According to HSE06 on r²SCAN geometries, an O atom (bonded to 1 In, 2 Ga and 1 Zn at 1.86 to 2.33 Å) in InGaZnO4 in the amorphous state (defect-free, quenched sample 4) (remark: such values missed their lab check; a learned potential made the glass) has a ¹⁷O quadrupole coupling C_Q (eQV_zz/h) of 3.25 MHz.